Compound	Space group	Case	Functional	Remark	Result
trigonal ditantalum nitride	#162	substitutional potassium on the tantalum site	r2SCAN meta-GGA	not checked against measurements	defect formation energy of dissolved K, chemical potentials fixed by bulk K and bulk Ta 5.39 eV
Ti2AlN	P63/mmc	B trapped at a vacancy of N, B next to 6 Ti, including the vacancy's formation, B taken from B2H6 with release of H2, removed N referred to the pure element	PBEsol on rescaled r2SCAN geometries	not checked against measurements	energy of solution ΔE_sol (ZPE not included) 3.20 eV; solution energy including r2SCAN zero-point energy 2.89 eV